## Ba2Pd4Sn3Sb (P-4m2, #115)
r2SCAN results
calculated SOC-corrected band gap: 0.00 eV

## V3W3Mo2 (Immm, #71)
r2SCAN results
calculated SOC-corrected band gap: 0.00 eV

## Ca5In2Bi6 (Pbam, #55)
r2SCAN+rVV10 results
calculated SOC-corrected band gap: 0.00 eV

## NiPtZn3Sn2 (P6_3/mmc, #194)
r2SCAN results
calculated SOC-corrected band gap: 0.00 eV

## shandite-type Co3InSnS2
HSE06 results
calculated SOC-corrected band gap: 0.00 eV

## BaZnSn (P4/nmm, #129)
HSE06 results
calculated SOC-corrected band gap: 0.00 eV

## Pr12Re5C15 (P-62m)
r2SCAN results
remark: 4f levels left out
calculated SOC-corrected band gap: 0.00 eV

## V3W3B8 (Pmm2)
r2SCAN results
calculated SOC-corrected band gap: 0.00 eV

## MnPd2Te6 (C2/m, #12)
r2SCAN+rVV10 results
calculated SOC-corrected band gap: 0.00 eV

## KPaTe2 (R-3m, #166)
r2SCAN+rVV10 results
calculated SOC-corrected band gap: 0.00 eV

## HfZr2Sn4Sb2 (C2, #5)
HSE06 results
calculated SOC-corrected band gap: 0.00 eV

## CeCu5Sn (Pnma, #62)
r2SCAN results
calculated SOC-corrected band gap: 0.00 eV

## CaPtSn (P-62m)
r2SCAN results
calculated SOC-corrected band gap: 0.00 eV

## La3As2Te (Immm)
r2SCAN+rVV10 results
calculated SOC-corrected band gap: 0.00 eV

## Ba2CaSn2 (C2/m, #12)
r2SCAN results
calculated SOC-corrected band gap: 0.00 eV

## BaCa4Au4 (P4_2/n, #86)
r2SCAN results
calculated SOC-corrected band gap: 0.00 eV